Computed values

Q: What does r²SCAN ΔSCF on r²SCAN+rVV10 geometries give for a C atom (in C5H2F6O2; bonded to O and 2 C, and to Si of the surface) of reacted hexafluoroacetylacetone (enol) (inserted into a surface Si-Si bond) on fluorine-passivated Si(100)-2×1 surface with a single F on every dimer atom (surface concentration Γ = 0.85 nm⁻²) (remark: its lab check passed, but had no case like this; other products may be lower)?
A: The core-level C 1s binding energy (from the vacuum level of the adsorbate-free surface, calibrated to one measured line) is 292.81 eV.

Task: estimate the HSE06 ΔSCF on r²SCAN+rVV10 geometries result for a C atom (in a molecule with no bond to the surface; bonded to O and 2 C; one of 6 alike) of intact adsorbed Ir(acac)3 on hydroxylated α-Al₂O₃ (0001) facet with bridge-bonded OH at a surface concentration of 15.3/nm² (surface concentration Γ = 0.73 nm⁻²) (remark: its lab check passed, but had no case like this).
Answer: core-level C 1s binding energy (from the vacuum level of the adsorbate-free surface, calibrated to one measured line) 291.37 eV

Q: What does r²SCAN ΔSCF on r²SCAN+rVV10 geometries give for a C atom (in C4H8O; bonded to 3 H and C) of reacted butanal (turned into C4H9O2 (with OH from the slab, on Ti)) on hydroxyl-covered anatase TiO₂(001) with a terminal OH density of 4.7 × 10¹⁴ cm⁻² (surface concentration Γ = 0.78 nm⁻²) (remark: the real surface's full reconstruction is left out; other products may be lower)?
A: The core-level C 1s binding energy (from the vacuum level of the adsorbate-free surface, calibrated to one measured line) is 289.98 eV.

Task: estimate the HSE06 ΔSCF on r²SCAN+rVV10 geometries result for a C atom (in C5H9O2; bonded to H and 2 C) of reacted acetylacetone (enol) (turned into C5H9O2 (with H from the slab, on Si)) on α-cristobalite SiO₂(101) slab with Si-H coverage of 4.9/nm² (surface concentration Γ = 0.61 nm⁻²) (remark: its lab check passed, but had no case like this; other products may be lower).
Answer: core-level C 1s binding energy (from the vacuum level of the adsorbate-free surface, calibrated to one measured line) 289.22 eV

Q: What does PBEsol ΔSCF on r²SCAN+rVV10 geometries give for a C atom (bonded to 3 H and C; one of 2 alike) of intact adsorbed AlMe2(OiPr) on β-Si₃N₄(0001) termination carrying 6.0 OH + 6.0 NH per nm² (surface concentration Γ = 0.67 nm⁻²) (remark: its lab check passed, but had no case like this; the surface is metastable, as it has a lower form)?
A: The core-level C 1s binding energy (from the vacuum level of the adsorbate-free surface, calibrated to one measured line) is 289.96 eV.

Task: estimate the PBEsol ΔSCF on r²SCAN+rVV10 geometries result for a C atom (bonded to H, 2 C and Pt) of intact adsorbed Pt(MeCp)Me3 on bare Ge(100) slab with p(2×2) dimer buckling (surface concentration Γ = 0.78 nm⁻²) (remark: its lab check passed, but had no case like this; partly dissociated, with a bond stretched by over 18%; at best metastable, as a reacted form is lower; less sure, as electrons probably drifted into a level that the hole pulls down).
Answer: core-level C 1s binding energy (from the vacuum level of the adsorbate-free surface, calibrated to one measured line) 289.15 eV

Task: estimate the r²SCAN ΔSCF on r²SCAN+rVV10 geometries result for a C atom (in C3H9Si; bonded to 3 H and Si; C-Si 1.90 Å) of reacted SiMe3Cl (split into C3H9Si (on O) and Cl (on Hf)) on pristine surface of amorphous HfO₂ (surface concentration Γ = 0.84 nm⁻²) (remark: its lab check passed, but had no case like this; one small patch, and a learned potential made the glass; other products may be lower).
Answer: core-level C 1s binding energy (from the vacuum level of the adsorbate-free surface, calibrated to one measured line) 289.56 eV

Task: estimate the HSE06 ΔSCF on r²SCAN+rVV10 geometries result for a C atom (in CH3; bonded to 3 H, and to In of the surface) of the adsorbed product of the step InMe3 → InMe2* + Me* on pristine InP (110) facet (surface concentration Γ = 0.68 nm⁻²) (remark: its lab check passed, but had no case like this; the product may have lower forms).
Answer: core-level C 1s binding energy (from the vacuum level of the adsorbate-free surface, calibrated to one measured line) 287.82 eV

Q: What does RPBE ΔSCF on r²SCAN+rVV10 geometries give for a C atom (in C2H5; bonded to 3 H and C) of the adsorbed product of the step ZnEt2 → ZnEt* + Et* on uncovered (110) face of copper (surface concentration Γ = 0.93 nm⁻²) (remark: its lab check passed, but had no case like this; the product may have lower forms)?
A: The core-level C 1s binding energy (from the Fermi level, calibrated to one measured line) is 284.23 eV.

Task: estimate the HSE06 ΔSCF on r²SCAN+rVV10 geometries result for a C atom (in C8H21N2Si; bonded to 2 H, N and C; one of 4 alike) of reacted SiH2(NEt2)2 (split into C8H21N2Si (on Cu and O) and H (on Cu)) on pristine Cu₂O (111) facet (surface concentration Γ = 0.81 nm⁻²) (remark: its lab check passed, but had no case like this; another termination may be more stable; the surface is metastable, as it has a lower form; includes a rearrangement of the slab; other products may be lower).
Answer: core-level C 1s binding energy (from the vacuum level of the adsorbate-free surface, calibrated to one measured line) 291.76 eV

Task: estimate the PBEsol ΔSCF on r²SCAN+rVV10 geometries result for a C atom (in C3H9Si; bonded to 3 H and Si, and to Ta of the surface; one of 2 alike) of the adsorbed product of the step SiHMe3 → SiMe3* + H* on uncovered (110) face of tantalum (surface concentration Γ = 0.81 nm⁻²) (remark: its lab check passed, but had no case like this; the product may have lower forms).
Answer: core-level C 1s binding energy (from the Fermi level, calibrated to one measured line) 283.96 eV

Q: What does RPBE ΔSCF on r²SCAN+rVV10 geometries give for a C atom (bonded to 3 H and N; one of 8 alike) of intact adsorbed Hf(NMe2)4 on bare, unpassivated NiSi(010) (space group No. 62, Pnma setting, b shortest) (surface concentration Γ = 0.44 nm⁻²) (remark: its lab check passed, but had no case like this; the thin slab distorts; the surface is metastable, as it has a lower form; partly dissociated, with a bond stretched by over 18%; a charge-transfer final state, so the main line may lie higher)?
A: The core-level C 1s binding energy (from the Fermi level, calibrated to one measured line) is 286.04 eV.

Task: estimate the HSE06 ΔSCF on r²SCAN+rVV10 geometries result for a C atom (bonded to 3 H and N; one of 6 alike) of intact adsorbed SiH(NMe2)3 on pristine GaAs (110) facet (surface concentration Γ = 0.74 nm⁻²) (remark: its lab check passed, but had no case like this).
Answer: core-level C 1s binding energy (from the vacuum level of the adsorbate-free surface, calibrated to one measured line) 291.18 eV

Task: estimate the PBEsol ΔSCF on r²SCAN+rVV10 geometries result for a C atom (bonded to 4 C; C-C 1.52 to 1.55 Å) of intact adsorbed 2,2,6,6-tetramethyl-3,5-heptanedione (enol) on bare Ru(0001) (coverage 0.63 per nm²) (remark: its lab check passed, but had no case like this).
Answer: core-level C 1s binding energy (from the Fermi level, calibrated to one measured line) 284.95 eV

Q: What does HSE06 ΔSCF on r²SCAN+rVV10 geometries give for a C atom (in C2H5; bonded to 2 H and C, and to Ga of the surface) of reacted ZnEt2 (split into C2H5Zn (on Ga and O) and C2H5 (on Ga)) on bare β-Ga2O3(010) (coverage 0.73 per nm²) (remark: its lab check passed, but had no case like this; the surface is metastable, as it has a lower form; other products may be lower)?
A: The core-level C 1s binding energy (from the vacuum level of the adsorbate-free surface, calibrated to one measured line) is 289.48 eV.

Q: What does r²SCAN ΔSCF on r²SCAN+rVV10 geometries give for a surface C atom (bonded to H and 3 Si; level with the adsorbate-free surface's top heavy atom) beside reacted acetylacetone (enol) (split into C5H7O2 (on C and Si) and H (on C)) on bare 4H-SiC(11-20) (coverage 0.93 per nm²) (remark: other products may be lower)?
A: The core-level C 1s binding energy (from the vacuum level of the adsorbate-free surface, calibrated to one measured line) is 288.55 eV, the core-level C 1s binding-energy shift (relative to the substrate's own line) is 0.75 eV, the initial-state part of the C 1s shift (relative to the substrate's own line) is 0.49 eV and the final-state (screening) part of the C 1s shift (relative to the substrate's own line) is 0.26 eV.

Q: What does PBEsol ΔSCF on r²SCAN+rVV10 geometries give for a C atom (bonded to 3 H and N; C-N 1.44 Å; one of 7 alike) of intact adsorbed Sn(NMe2)4 on clean, distorted cubic TaN(100) surface (surface concentration Γ = 0.65 nm⁻²) (remark: its lab check passed, but had no case like this; the thin slab distorts; the surface is metastable, as it has a lower form; the slab is probably too thin, so it may be 0.4 eV off; at best metastable, as a reacted form is lower)?
A: The core-level C 1s binding energy (from the Fermi level, calibrated to one measured line) is 286.17 eV.

Q: What does PBEsol ΔSCF on r²SCAN+rVV10 geometries give for a C atom (bonded to 3 C) of intact adsorbed Pt(MeCp)Me3 on pristine GaN (10-10) facet (surface concentration Γ = 1.01 nm⁻²) (remark: its lab check passed, but had no case like this; partly dissociated, with a bond stretched by over 18%; at best metastable, as a reacted form is lower)?
A: The core-level C 1s binding energy (from the vacuum level of the adsorbate-free surface, calibrated to one measured line) is 289.50 eV.

Q: What does PBEsol ΔSCF on r²SCAN+rVV10 geometries give for a C atom (bonded to 3 H and Al; one of 2 alike) of intact adsorbed AlMe2(OiPr) on uncovered (111) face of aluminum (surface concentration Γ = 0.91 nm⁻²) (remark: its lab check passed, but had no case like this)?
A: The core-level C 1s binding energy (from the Fermi level, calibrated to one measured line) is 283.59 eV.

Q: What does r²SCAN ΔSCF on r²SCAN+rVV10 geometries give for a C atom (in C5H7O2; bonded to O and 2 C; one of 2 alike) of reacted acetylacetone (enol) (split into C5H7O2 (on Y) and H (on O)) on fluorinated (111)-oriented bixbyite Y₂O₃ surface with 3.1 μ-F per nm² (surface concentration Γ = 0.52 nm⁻²) (remark: its lab check passed, but had no case like this; other products may be lower; less sure, as electrons probably drifted into a level that the hole pulls down)?
A: The core-level C 1s binding energy (from the vacuum level of the adsorbate-free surface, calibrated to one measured line) is 291.83 eV.

Task: estimate the HSE06 ΔSCF on r²SCAN+rVV10 geometries result for a C atom (bonded to O, and to Al of the surface) of intact adsorbed CO on AlN(0001), with three F for every four top Al atoms (coverage 1.00 per nm²) (remark: its lab check passed, but had no case like this; the slab has an unscreened polarization field; the slab's own field lowers the top's lines by roughly 0.55 eV against the substrate's; a bond of the surface opens; less sure, as electrons probably drifted into a level that the hole pulls down).
Answer: core-level C 1s binding energy (from the vacuum level of the adsorbate-free surface, calibrated to one measured line) 295.88 eV

Task: estimate the PBEsol ΔSCF on r²SCAN geometries result for a C atom (bonded to 6 Ti at 2.08 to 2.13 Å; 3.0 Å from the defect's centre; 2.0 Å into the electrode from the electrode's outer plane) at interstitial O (4.0 Å into the electrode from the electrode's outer plane) in a stack of a-HfO₂ between two Ti₃AlC(001) contacts (remark: atoms' shifts narrowly missed their lab check; one small model of the interface; the stack's own moments are left out).
Answer: core-level C 1s binding energy (from the Fermi level, calibrated to one measured line) 282.51 eV, core-level C 1s binding-energy shift (relative to the mean line inside the electrode without the defect) 0.06 eV, initial-state part of the C 1s shift (relative to the mean line inside the electrode without the defect) 0.08 eV and final-state (screening) part of the C 1s shift (relative to the mean line inside the electrode without the defect) -0.02 eV

Task: estimate the PBEsol ΔSCF on r²SCAN+rVV10 geometries result for a C atom (bonded to H and 2 C, and to 2 Mo of the surface; one of 2 alike) of intact adsorbed (benzene)(1,3-cyclohexadiene)ruthenium on uncovered (110) face of molybdenum (surface concentration Γ = 0.89 nm⁻²) (remark: its lab check passed, but had no case like this; partly dissociated, with a bond stretched by over 18%).
Answer: core-level C 1s binding energy (from the Fermi level, calibrated to one measured line) 284.49 eV

Q: What does RPBE ΔSCF on r²SCAN+rVV10 geometries give for a C atom (bonded to H, O and 2 C) of intact adsorbed AlMe2(OiPr) on TiN(111), with a full layer of NH in the places of the next N (coverage 1.08 per nm²) (remark: its lab check passed, but had no case like this; an idealized termination; the hole is probably overscreened in this small cell)?
A: The core-level C 1s binding energy (from the Fermi level, calibrated to one measured line) is 287.05 eV.

Task: estimate the r²SCAN ΔSCF on r²SCAN+rVV10 geometries result for a C atom (in C5HF4O2; bonded to H and 2 C, and to 2 Ti of the surface) of reacted hexafluoroacetylacetone (enol) (split into C5HF4O2 (on Ti), 2 × F (on Ti) and H (on Ti)) on uncovered (0001) face of titanium (surface concentration Γ = 0.84 nm⁻²) (remark: its lab check passed, but had no case like this; other products may be lower).
Answer: core-level C 1s binding energy (from the Fermi level, calibrated to one measured line) 284.68 eV

Q: What does PBEsol ΔSCF on r²SCAN+rVV10 geometries give for a C atom (in CH3; bonded to 3 H, and to Pt of the surface; one of 2 alike) of reacted InMe3 (split into CH3In (on Pt) and 2 × CH3 (on Pt)) on uncovered (111) face of platinum (surface concentration Γ = 0.94 nm⁻²) (remark: its lab check passed, but had no case like this; other products may be lower)?
A: The core-level C 1s binding energy (from the Fermi level, calibrated to one measured line) is 283.08 eV.

Task: estimate the RPBE ΔSCF on r²SCAN+rVV10 geometries result for a C atom (bonded to H, 2 C and Ru; C-C 1.41 to 1.43 Å, C-Ru 2.27 Å; one of 5 alike) of intact adsorbed RuCp2 on bare Rh(111) (coverage 1.01 per nm²) (remark: its lab check passed, but had no case like this; partly dissociated, with a bond stretched by over 18%; at best metastable, as a reacted form is lower).
Answer: core-level C 1s binding energy (from the Fermi level, calibrated to one measured line) 284.47 eV

Task: estimate the PBEsol ΔSCF on r²SCAN+rVV10 geometries result for a C atom (bonded to 2 H and C, and to Si of the surface) of intact adsorbed C2H4 on bare Si₀.₅Ge₀.₅(100) slab with surface dimers buckled in a p(2 × 2) pattern (surface concentration Γ = 0.82 nm⁻²) (remark: one random arrangement of the alloy).
Answer: core-level C 1s binding energy (from the vacuum level of the adsorbate-free surface, calibrated to one measured line) 288.80 eV

Task: estimate the PBEsol ΔSCF on r²SCAN+rVV10 geometries result for a C atom (in C5HF6O2; bonded to 3 F and C; C-F 1.32 to 1.35 Å, C-C 1.55 Å) of reacted hexafluoroacetylacetone (enol) (split into C5HF6O2 (on In) and H (on O)) on hydroxylated bixbyite In₂O₃(111) surface with 3.4 bridging OH groups per nm² (surface concentration Γ = 0.56 nm⁻²) (remark: its lab check passed, but had no case like this; other products may be lower; less sure, as electrons probably drifted into a level that the hole pulls down).
Answer: core-level C 1s binding energy (from the vacuum level of the adsorbate-free surface, calibrated to one measured line) 296.47 eV

Q: What does r²SCAN ΔSCF on r²SCAN+rVV10 geometries give for a C atom (bonded to 2 H and 2 C) of intact adsorbed (3-aminopropyl)triethoxysilane on hydroxylated monoclinic ZrO2(-111), with 4.5 bridging OH per nm² (coverage 0.75 per nm²) (remark: its lab check passed, but had no case like this; a bond of the surface opens)?
A: The core-level C 1s binding energy (from the vacuum level of the adsorbate-free surface, calibrated to one measured line) is 290.14 eV.

Task: estimate the RPBE ΔSCF on r²SCAN+rVV10 geometries result for a C atom (in CH3; bonded to 3 H, and to 3 Co of the surface) of the adsorbed product of the step NMe2* → NMe* + CH3* (earlier: NMe2 is adsorbed alone) on uncovered (0001) face of cobalt (surface concentration Γ = 1.19 nm⁻²) (remark: its lab check passed, but had no case like this; the product may have lower forms).
Answer: core-level C 1s binding energy (from the Fermi level, calibrated to one measured line) 283.91 eV

Task: estimate the r²SCAN ΔSCF on r²SCAN+rVV10 geometries result for a C atom (bonded to 3 H and C; one of 2 alike) of intact adsorbed acetylacetone (enol) on fluorinated wurtzite ZnO(10-10) with 11.9 F per nm² (surface concentration Γ = 0.75 nm⁻²) (remark: its lab check passed, but had no case like this; the surface is metastable, as it has a lower form; at best metastable, as a reacted form is lower; a bond of the surface opens).
Answer: core-level C 1s binding energy (from the vacuum level of the adsorbate-free surface, calibrated to one measured line) 291.50 eV